Compound; Space group; Theory; Bulk modulus [GPa]; measured
Bi2Cd2NaK3O; Immm, no. 71; r²SCAN; 24; -
LiFe2Pd3Al6; P4mm; r²SCAN; 131; -
GaMgAsPo; R3m, no. 160; r²SCAN; 45; -
MoMg3N4; P-6m2, no. 187; r²SCAN; 200; -
2H-WS2; -; r2SCAN+D4; 58; bulk modulus 61 GPa
Fe4MoTa; P63mc, no. 186; r²SCAN; 197; -
Mo3Mn3C; Fd-3m; r²SCAN; 182; -
SrNaI3; R-3, no. 148; r²SCAN; 15; -
PdRh3Fe8; P4/nmm, no. 129; r²SCAN; 194; -
fluorite-type SrCl2; Fm-3m, no. 225; r²SCAN; 38; bulk modulus 36.81 GPa (fluorite, single crystal, 298 K, adiabatic, Hill average from single-crystal elastic constants, Brillouin scattering)
Mn2Li6ON2S; Pc, no. 7; r²SCAN; 56; -
Fe4Mn3CrTi3Zr; R3m, no. 160; r²SCAN; 112; -
Mo2Fe3RbO11; P321, no. 150; r2SCAN+U; 38; -
MgBeH4; I41/a; r²SCAN; 57; -
AlMoB2O6; Pnn2, no. 34; r2SCAN+U; 170; -
ZnPbO3; R-3, no. 148; r²SCAN; 150; -